PbCdSe$_{2}$ [R$\bar{3}$m] by revPBE → bulk modulus B 49 GPa
KLiTaNbO$_{6}$ [R3] by PBEsol → CBM effective mass 1.20 mₑ
GaVS4 [Cmmm], at 12 GPa by r2SCAN → computed electronic band gap 0.00 eV
MgGa$_{2}$N$_{2}$F$_{2}$ [F$\bar{4}$3m] by SevenNet-0 (machine-learned potential) → ΔH$_{f}$ -1.17 eV atom⁻¹
zinc silicon nitride [R3m], under biaxial strain of -1% in the (0001) plane by optB88-vdW → volume per atom 10.6 Å³ per atom
MoReTe4 [P-3m1] by rev-vdW-DF2 → ΔH$_{f}$ -0.01 eV atom⁻¹
LiPSe$_{2}$ [Cc] by PBE → CBM effective mass 0.39 mₑ
CdZn2O3 [I-4m2], +1.5% biaxial strain in the (001) plane, other dimensions held by PBEsol → minimum optical phonon frequency ω$_{min}$ at the Γ point (imaginary modes negative) 77.98 cm⁻¹
K$_{5}$AgS$_{3}$ [P$\bar{6}$2m] by LDA (remark: doubtful) → reciprocal of the direction-averaged inverse hole effective mass 3.729 mₑ
Pb2HgS3 [P3m1] by PBE → CBM effective mass 0.14 mₑ
Sr$_{2}$ScReO$_{6}$ [Fm$\bar{3}$m], under biaxial strain of +2.25% in the (001) plane by PBEsol → crystal density 6.368 g/cm³, mean nearest-neighbour distance 2.131 Å, minimum distance from O to its nearest neighbors 1.916 Å, d$_{max}$ from O to its first coordination shell 2.111 Å, ε$_{zz}$ (z normal to the (001) plane) -1.061 %
Co4N [Pm-3m], on the lattice of Mn4N by LDA → net spin moment 1.21 μB per atom
CrB-type vanadium monoboride [Cmcm], under biaxial strain of +1.5% in the (001) plane by PBE → electronic DOS in a window of about ±0.2 eV centered on the Fermi energy 0.322 states/eV per atom, average electron speed at the Fermi level 3.774 10⁵ m/s, elastic strain energy 7.934 meV per atom, average in-plane stress (σ$_{xx}$ + σ$_{yy}$)/2 (tensile > 0) 9.107 GPa
Cd$_{3}$Se$_{2}$Te [P3m1] by PET-OMat-S (machine-learned potential) → ΔH$_{f}$ -0.56 eV atom⁻¹
Al$_{3}$AsSb$_{2}$ [P3m1], under biaxial strain of -3% in the (10$\bar{1}$0) plane by PET-OMAD-S (machine-learned potential) → elastic strain energy 16.83 meV per atom, average in-plane stress (σ$_{xx}$ + σ$_{yy}$)/2 (tensile > 0) -3.363 GPa
hafnium disulphide [Pa$\bar{3}$] by PBE → total energy with respect to the P42/nmc structure 14.07 meV per atom